ZrY6O12 (space group R-3), (10-11) surface, O termination above O and Y by r2SCAN meta-GGA => surface energy σ 1.28 J m⁻²
B2 AuMg (space group Pm-3m), (110) surface, AuMg termination above AuMg by r2SCAN meta-GGA => surface energy σ 0.92 J m⁻²
LaZnSn (space group P63/mmc), (10-10) surface, ending in 0.5 La (out of 2 La) over Zn (out of ZnSn), Sn (out of ZnSn), 1.5 La (out of 2 La) and ZnSn by r2SCAN meta-GGA => surface energy σ 1.28 J m⁻²
NiAs-type TiSb, (10-10) surface, Sb termination above 2 Ti by r2SCAN meta-GGA => surface energy σ 1.11 J m⁻²
V4O9 (space group Pnma), (100) surface, ending in O over V, O and O by r2SCAN meta-GGA => surface energy σ 0.37 J m⁻²
CuAuF5 (space group P-1), (010) surface, ending in half a plane of Au over F by r2SCAN meta-GGA => surface energy σ 0.18 J m⁻²
Nb2Sn2O7 (space group C2/m), (001) surface, half a plane of Sn termination above O by r2SCAN meta-GGA => surface energy σ 0.22 J m⁻²
IrSr (space group Cmcm), (010) surface, Sr termination above Ir by r2SCAN meta-GGA => surface energy σ 0.52 J m⁻²
CoFeO(PO4) (space group Pnma), (010) surface, ending in half a plane of Co over O by r2SCAN+U => surface energy σ 1.12 J m⁻²
V8GaC4 (space group C2/m), (001) surface, ending in half a plane of Ga over V by r2SCAN meta-GGA => surface energy σ 2.51 J m⁻²
Nd2Co(SO4)2(TeO3)2 (space group P-1), (010) surface, ending in O over O and O by r2SCAN+U => surface energy σ 0.37 J m⁻²
TiCaF6 (space group Fm-3m), (100) surface, F termination above CaTiF4 by r2SCAN meta-GGA => surface energy σ 0.32 J m⁻²
PdMn3N antiperovskite, (111) surface, half a plane of N termination above Mn3Pd by r2SCAN meta-GGA => surface energy σ 1.71 J m⁻²
orthorhombic InYO3, (001) surface, O termination above 2 O and Y by r2SCAN meta-GGA => surface energy σ 1.44 J m⁻²
ThAu2Ge2 (space group I4/mmm), (001) surface, ending in half a plane of Au over Ge by r2SCAN meta-GGA => surface energy σ 0.58 J m⁻²
CeLiP4O12 (space group C2/c), (001) surface, O (out of PO2) termination above O, PO (out of PO2) and PO by r2SCAN+U => surface energy σ 0.79 J m⁻²